Calculated properties

PBE predicts that LiAgClBr (P4/mmm) (+1.2% biaxial strain in the (100) plane) has a lowest q = 0 optical phonon frequency ν_opt (minus sign if imaginary) of -152.0 cm^-1.
MACE-MPA-0 (machine-learned potential) predicts that tetragonal SnS2 (tin sulfide) (P42/mnm) has a lowest q = 0 optical phonon frequency ν_opt (minus sign if imaginary) of -49.65 cm^-1.
PBE gives tetragonal InGaP2 (indium gallium phosphide) (P-4m2) (in the InGaAs2 lattice) a lowest q = 0 optical phonon frequency ν_opt (minus sign if imaginary) of 82.86 cm^-1.
MACE-MPA-0 (machine-learned potential) gives orthorhombic Sr2ZrSnO6 (strontium zirconium tin oxide) (Pmm2) a lowest q = 0 optical phonon frequency ν_opt (minus sign if imaginary) of 10.93 cm^-1.
bond-order (force field) gives trigonal Cd3Se2Te (P3m1) (biaxially strained by +3% in the (0001) plane) a lowest q = 0 optical phonon frequency ν_opt (minus sign if imaginary) of 47.40 cm^-1.
PBEsol predicts that a sheet of GeBi2Te4 has a lowest q = 0 optical phonon frequency ν_opt (minus sign if imaginary) of 31.50 cm^-1.
PBEsol predicts that trigonal SSeZn2 (P3m1) (-2.25% [0001] uniaxial strain) has a lowest q = 0 optical phonon frequency ν_opt (minus sign if imaginary) of 53.21 cm^-1, an average high-frequency dielectric constant of 6.583 and a direction-averaged n(0) of 2.566.
PET-MAD-S 1.6 (machine-learned potential) predicts that delta-WN (P-6m2) has a lowest q = 0 optical phonon frequency ν_opt (minus sign if imaginary) of 399.8 cm^-1.
PBE gives a nanosheet of GeSe (biaxially strained in plane by +2.25%) a lowest q = 0 optical phonon frequency ν_opt (minus sign if imaginary) of 13.85 cm^-1.
PET-OMat-S (machine-learned potential) predicts that orthorhombic Hf4TiB5 (hafnium titanium boride) (Immm) has a lowest q = 0 optical phonon frequency ν_opt (minus sign if imaginary) of 78.51 cm^-1.
PBEsol predicts that cubic YFeO3 (yttrium iron oxide) (Pm-3m) has a lowest q = 0 optical phonon frequency ν_opt (minus sign if imaginary) of -107.1 cm^-1.
PBEsol predicts that a nanosheet of Sb2SeTe2 has a lowest q = 0 optical phonon frequency ν_opt (minus sign if imaginary) of 46.28 cm^-1.
vdW-DF-C09 gives CdI2-type Se2Sn a lowest q = 0 optical phonon frequency ν_opt (minus sign if imaginary) of 128.9 cm^-1.
PBE gives cubic perovskite O3PbTi (under 12 GPa) a lowest q = 0 optical phonon frequency ν_opt (minus sign if imaginary) of -115.4 cm^-1.
r2SCAN predicts that trigonal GaAlP2 (gallium aluminum phosphide) (P3m1) has a lowest q = 0 optical phonon frequency ν_opt (minus sign if imaginary) of 96.86 cm^-1, an average high-frequency dielectric constant of 8.314 and a direction-averaged n(0) of 2.883.
GFN1-xTB (tight binding) predicts that rhombohedral SSeW (R3m) has a lowest q = 0 optical phonon frequency ν_opt (minus sign if imaginary) of 214.2 cm^-1.
PBE+D4 predicts that trigonal MgZn2O3 (magnesium zinc oxide) (P-3m1) (under 9 GPa) has a lowest q = 0 optical phonon frequency ν_opt (minus sign if imaginary) of 128.5 cm^-1 and an average high-frequency dielectric constant of 4.377.
PET-OMat-S (machine-learned potential) predicts that monoclinic BIn3N6Sc2 (Cm) has a lowest q = 0 optical phonon frequency ν_opt (minus sign if imaginary) of -480.7 cm^-1.
PBE gives tetragonal GeS2 (I-42d) a lowest q = 0 optical phonon frequency ν_opt (minus sign if imaginary) of 87.36 cm^-1.
CHGNet 0.3.0 (machine-learned potential) gives a nanosheet of TaTe2 (tantalum telluride) a lowest q = 0 optical phonon frequency ν_opt (minus sign if imaginary) of 68.29 cm^-1.
PBE predicts that monoclinic GeO4Ti (P21/c) (in the SnGeO4 lattice) has a lowest q = 0 optical phonon frequency ν_opt (minus sign if imaginary) of -160.1 cm^-1, an average high-frequency dielectric constant of 6.750 and a direction-averaged n(0) of 2.598.
PBEsol gives trigonal WRuN2 (tungsten ruthenium nitride) (P3m1) a lowest q = 0 optical phonon frequency ν_opt (minus sign if imaginary) of 86.03 cm^-1.
PBE+D3(BJ)-ATM gives rhombohedral SnZrO3 (tin zirconium oxide) (R3m) (biaxially strained by +1% in the (0001) plane) a lowest q = 0 optical phonon frequency ν_opt (minus sign if imaginary) of 132.8 cm^-1, an average high-frequency dielectric constant of 5.855, a direction-averaged n(0) of 2.420 and a birefringence (ne − no) of -0.115.
RPBE gives a nanosheet of BSb a lowest q = 0 optical phonon frequency ν_opt (minus sign if imaginary) of 19.49 cm^-1.